{"formula": "hydroxylated monoclinic HfO2(-111) surface (2.3 terminal OH/nm², 2.3 bridging OH/nm²)", "case": "surface Hf atom (bonded to 6 O, and to O of the adsorbate; 1.8 Å below the adsorbate-free surface's top heavy atom) beside intact adsorbed tBuCOOH, surface concentration Γ = 0.76 nm⁻²", "xc": "HSE06 ΔSCF on r²SCAN+rVV10 geometries", "remark": "its lab check passed, but had no case like this; its calibration, in a metal, may not carry over; at best metastable, as a reacted form is lower; less sure for a transition metal in a compound", "Hf 4f7/2 core-electron binding energy (CEBE) from the adsorbate-free substrate's vacuum level on a scale anchored to one measured line [eV]": 21.54}